ωB97M-V/SMD//B3LYP-D4 gives the first intermediate in the aqueous cleavage of the Si-O bond of Si(NHSiH3)(OSiH3)(OH)-OSiH3 (a cluster model of silicon oxynitride) by acid hydrolysis with H3O⁺ (3 further explicit waters, etchant at 1 mol/L, associative path; at this point: adduct) a Wiberg bond order (WBO) of the silicon–oxygen bond to the leaving group of 0.70, an IAO atomic charge at the Si centre of 1.86 e and a partial charge on the leaving oxygen from intrinsic atomic orbital analysis of -1.01 e.
ωB97M-V/SMD//B3LYP-D4 predicts that the second saddle point along the reaction coordinate for Si–O cleavage by OH⁻ in water (SiO2 modeled as a Si(OSiH3)2(OH)-OSiH3 cluster) (3 further explicit waters, etchant at 1 mol/L, associative path; at this point: Si-O breaks) has a Wiberg bond order (WBO) of the silicon–oxygen bond to the leaving group of 0.22, an IAO atomic charge at the Si centre of 1.88 e and a partial charge on the leaving oxygen from intrinsic atomic orbital analysis of -1.02 e.